| Formula | Symmetry | Case | Method | Lowest zone-center optical phonon frequency (negative if imaginary) [cm-1] |
|---|---|---|---|---|
| AlIrRuTi | P4mm | +2% [110] uniaxial strain | GGA-PBE | 130.4 |